First-principles data

compound	space group	system	functional	near-Fermi-level density of states (DOS, window half-width ≈ 0.4 eV) [states/eV per atom]
W3MoSi8	Cmmm	Al substituting for Si (next to 1 Mo, 5 Si and 4 W), 1 in 16	GGA-PBEsol	0.196